Calculated properties

| compound | space group | functional | formation energy [eV/atom] |
|---|---|---|---|
| TaNiSi | P-62m | MACE-MPA-0 (machine-learned potential) | -0.62 |